1. PtCu2Al4 [C2/m]: PBEsol density of states within about 0.2 eV of the Fermi level 0.365 states/eV per atom
2. MgHg₂Se₃ [P3̄m1]: PBEsol+D3(BJ) density of states within about 0.2 eV of the Fermi level 0.432 states/eV per atom
3. V₂Se₃ [C2/m]: r2SCAN+D3(BJ) volume 19.4 Å³/atom
4. SrCaPtCuAl₄ [C2], chemically ordered, C2: PBEsol computed band gap 0.00 eV
5. Sr₂NiPd [P6₃/mmc]: MACE-MPA-0 (machine-learned potential) formation energy -0.31 eV/atom
6. Pt₃TeS₃Se₂ [P3m1]: r2SCAN+D3(BJ) density of states within about 0.2 eV of the Fermi level 0.144 states/eV per atom
7. ScV₂B₆ [P6₃/mmc]: r²SCAN volume 8.4 Å³/atom
8. Cs3PSeS2 [Cc]: LDA computed band gap 2.10 eV
9. Mo3Te4 [R-3], -1% uniaxial strain along [0001]: r2SCAN+D3(BJ)-ATM energy relative to the unstrained cell 0.239 meV/atom, uniaxial stress, positive in tension -0.315 GPa
10. K₂InH₅ [P4/mmm]: HSE06 computed band gap 2.17 eV
11. Zn₆S₅Te [R3]: PBEsol hole mass (harmonic mean over directions) 0.411 m_e
12. Cr₃Sn [Pm3̄n]: MACE-MPA-0 (machine-learned potential) volume 13.8 Å³/atom
13. C₆H₁₈B₃Cl₆N₃Si₃ [R3c]: rVV10 elastic constant C33 16.50 GPa, elastic constant C44 4.35 GPa, Poisson's ratio (Hill average) 0.301
14. HgCdSTe [R3m], -2% biaxial strain in the (0001) plane: Stillinger-Weber (force field) energy relative to the unstrained cell 6.538 meV/atom, mean in-plane stress, positive in tension -1.807 GPa
15. CoPt₂Ni₅ [I4/mmm]: PET-OMat-S (machine-learned potential) shear modulus (Hill average) 89.07 GPa, Young's modulus (Hill average) 233.9 GPa, elastic constant C11 305.8 GPa, elastic constant C12 165.6 GPa, elastic constant C13 171.9 GPa, elastic constant C33 252.8 GPa
16. FeCo [Pnma], in the TiCo lattice: PBEsol density of states within about 0.2 eV of the Fermi level 0.913 states/eV per atom, spin polarisation near the Fermi level -61.07 %, largest spin moment on one atom 2.825 μB; vs measured: unstrained FeCo (Pm-3m): ordered moment 2.9 μB (for Fe)